First-principles data

dhcp Al
functional: GGA-PBE
remark: doubtful
electronic DOS in a window of about ±0.4 eV centered on the Fermi energy: 0.452 states/eV per atom

TiTaRu2 (P4/mmm), neutral Ta vacancy, 32-atom cell
functional: r²SCAN
electronic DOS in a window of about ±0.4 eV centered on the Fermi energy: 0.405 states/eV per atom

Ru₃Ga (#194), (0001) face, 8.6 Å film
functional: GGA-PBE
electronic DOS in a window of about ±0.2 eV centered on the Fermi energy: 1.367 states/eV per atom

Na₂LiRh₃O₆ (#12)
functional: GGA-PBE
one-third of the trace of the high-frequency dielectric tensor: 6.930
direction-averaged n(0): 2.632

MoReSe₄ (#51)
functional: GGA-PBE
electronic DOS in a window of about ±0.4 eV centered on the Fermi energy: 0.378 states/eV per atom

ScAg₂ (#139)
functional: PET-OMAD-S (machine-learned potential)
ΔEf: -0.33 eV atom⁻¹

Li₄Au₂GaPb (#160), In incorporated on the Pb sublattice (In_Pb), 1 in 4
functional: PBE+D3
substitutional energy: -0.49 eV

TiNbCN (#160), (11-20) face, 9.2 Å film
functional: GGA-PBEsol
specific surface energy: 3.07 J/m²

PdNi (#166), (11-20) face, 4.0 Å film
functional: GGA-PBEsol
electronic DOS in a window of about ±0.2 eV centered on the Fermi energy: 1.896 states/eV per atom
spin polarization near the Fermi level: -75.23 %
maximum local spin moment: 0.909 Bohr magnetons

Al₃AsSb₂ (#156), (11-20) face, 4.2 Å film
functional: GGA-PBE
valence band maximum below the vacuum level: 5.10 eV

Cd5S3Se2 (R3m), (11-20) surface, 6.3 Å film
functional: GGA-PBEsol
specific surface energy: 0.41 J/m²

Mg₂OsH₆ (#225), Sc incorporated on the Mg sublattice (Sc_Mg), 1 in 16
functional: r²SCAN
remark: doubtful: the moment doesn't fit the electron count, so bands are partly filled on this k-mesh
calculated widest band gap in the vicinity of the Fermi level: 3.449 eV
calculated E_gap (HOMO-LUMO): 0.000 eV

CuScAsCl (R3m), sheet, 2 layers
functional: HSE
maximum local spin moment: 0.262 Bohr magnetons

GaAl (#65), (100) face, 18.2 Å film
functional: BLYP
electron work function: 3.62 eV

Hf₄S₂Se₃Te₃ (#156), Nb incorporated on the Hf sublattice (Nb_Hf) (site 3 of 4), 1 in 12
functional: r2SCAN+D3(BJ)
remark: doubtful
electronic DOS in a window of about ±0.4 eV centered on the Fermi energy: 0.202 states/eV per atom

Mn2V2O7 (C2/m)
functional: optB86b-vdW
magnetization M: 0.91 μ_B/atom

Ga5Al3As8 (P3m1), neutral Ga-on-Al antisite (site 3 of 3), 48-atom cell, from the pure elements
functional: GGA-PBEsol
remark: doubtful: it includes the strain energy of another functional's geometry
formation energy: 0.28 eV

Hf₄Zr₄SiCN₆ (#10)
functional: MACE-MPA-0 (machine-learned potential)
bulk modulus B: 225 GPa

Y₂ScInN₄ (#12), Sn incorporated on the In sublattice (Sn_In), 1 in 4
functional: PET-OMAD-S (machine-learned potential)
substitutional energy: 0.26 eV

SiGe₅N₈ (#6), neutral N vacancy (V_N) (site 4 of 8), 28-atom cell, from the pure elements
functional: GGA-PBE
formation energy: 2.34 eV

CaCu5-type LaCu₅
functional: WC
calculated band gap Eg: 0.00 eV
experiment: band gap = 0 eV (Haucke compound, a metal, no gap)

RhCo (R-3m)
functional: GGA-PBE
electronic DOS in a window of about ±0.2 eV centered on the Fermi energy: 1.465 states/eV per atom
⟨vF⟩: 3.486 10⁵ m/s
spin polarization near the Fermi level: -33.87 %
maximum local spin moment: 1.935 Bohr magnetons

Bi3Sb3Se2STe6 (Cm)
functional: PBE+D3(BJ)
volume per atom: 30.3 Å^3/atom

AlB2N3 (Cmc21), neutral Al vacancy, 48-atom cell
functional: GGA-PBE
average outward relaxation of the first-neighbor shell around the defect: 0.057 Å
max. displacement of host atoms: 0.169 Å